Mo [Im-3m], free-standing 1.1 nm thick (100) film, 7 atomic layers, with 10.1 F atoms/nm² adsorbed in an ordered layer on the top face, 300 K, current along [001], by projection on atomic spheres | r2SCAN (remark: its moments are unsure; a lower magnetic state may have been missed) | ballistic conductance fraction on the F adatoms: 1.1 % | layer-resolved ballistic conductance fraction (layer 1 from the top): 23.8 % | layer-resolved ballistic conductance fraction (layer 2 from the top): 5.5 % | layer-resolved ballistic conductance fraction (layer 3 from the top): 10.5 % | layer-resolved ballistic conductance fraction (layer 4 from the top): 6.6 % | layer-resolved ballistic conductance fraction (layer 5 from the top): 13.7 %
tetragonal copper dialuminide (CuAl₂) [#140], isolated 1.84 nm thick (110) slab, 17 atomic layers, both faces Al-terminated and cut 1.35 Å above the next Al layer, with 4.9 H atoms/nm² adsorbed in an ordered layer on the top face, 300 K, current along [001], by projection on atomic spheres | r2SCAN | ballistic conductance fraction on the H adatoms: 0.3 % | fraction of the ballistic conductance carried by layer 1 from the top (Al): 3.9 % | fraction of the ballistic conductance carried by layer 2 from the top (Al): 2.3 % | fraction of the ballistic conductance carried by layer 3 from the top (Cu): 12.0 % | fraction of the ballistic conductance carried by layer 4 from the top (Al): 2.3 % | fraction of the ballistic conductance carried by layer 5 from the top (Al): 5.4 %
cubic rhodium (Rh) [#225], isolated 1.75 nm thick (110) slab, 13 atomic layers, 300 K, current along [1-10], by projection on atomic spheres | r2SCAN (remark: magnetic here, unlike the bulk, perhaps spuriously; functionals differ widely on its moments) | layer-resolved ballistic conductance fraction (layer 7 from the top): 8.5 %
cubic cobalt monosilicide (CoSi) [#198], isolated 0.66 nm thick (100) slab, 12 atomic layers, both faces Co/Si-terminated and cut 0.87 Å above the next Co/Si layer, with 5.2 H atoms/nm² adsorbed in an ordered layer on the top face, 300 K, current along the more conductive in-plane <100> axis, by projection on atomic spheres | r2SCAN (remark: magnetic here, unlike the bulk, perhaps spuriously) | fraction of the ballistic conductance carried by layer 12 from the top (Co): 16.2 %